DFT results

PBEsol predicts that Ti₂ZrBa₃O₉ in Cmm2, orthorhombic (+0.8% (100) biaxial strain) has an energy relative to the unstrained cell of 1.286 meV/atom and a mean in-plane stress, positive in tension of 2.191 GPa.

PET-OMat-S (machine-learned potential) gives cesium manganese chloride in R-3m, rhombohedral (ε = +3% along [1-100], all other strain components zero) (remark: not the ground state) an energy relative to the unstrained cell of 2.350 meV/atom and a uniaxial stress, positive in tension of 0.828 GPa.